compound  space group  theory  average distance between S and its 4 nearest neighbours [Å]  average distance between Se and its 4 nearest neighbours [Å]
Cd5SeS2Te2  Cm  HSE06  2.584  2.668
S1 Se4 Sn4  Cm, #8  r2SCAN  2.816  2.879